hexagonal Ag2O9P3 (P6_3/mcm, #193)
functional: HSE06
sizes of the largest moments within atomic spheres (Ag): 0.31 μB

triclinic CuLaO8W2 (P-1, #2)
functional: GW (G₀W₀@r2SCAN)
calculated band gap: 2.73 eV

tetragonal perovskite BaO3Ti, tungsten substitutional on titanium, at the defect's most favorable μ limit
functional: r2SCAN with HSE06 band edges
remark: further charges may be stable; By its imaginary polar vibration the perfect crystal would distort at 0 K, and these numbers are for the undistorted form
formation energy with Fermi level in mid gap: -2.47 eV

tetragonal AlIr2LaTi (I-4m2, #119), 193Ir Mössbauer spectroscopy
functional: r²SCAN
quadrupole splitting (Ir): -5.24 mm/s
field gradient Vzz (Ir): -30.8 ×10²¹ V/m²
field gradient's asymmetry (Ir): 0.81